Crystal, Functional, Remark, log10 of an upper bound on the high-pressure rate constant in s⁻¹ at 200 °C, log10 of an upper bound on the high-pressure rate constant in s⁻¹ at 300 °C, log10 of an upper bound on the high-pressure rate constant in s⁻¹ at 400 °C
the gas-phase reaction MnBr3 → MnBr2 + Br, a collision-limit estimate on PBE0-D3(BJ), not checked against measurements, 1.8, 4.2, 5.8
gas-phase reaction RuI4 → RuI3 + I, a collision-limit estimate on r2SCAN-D4//PBE0-D3(BJ), not checked against measurements, -1.1, 2.3, 4.7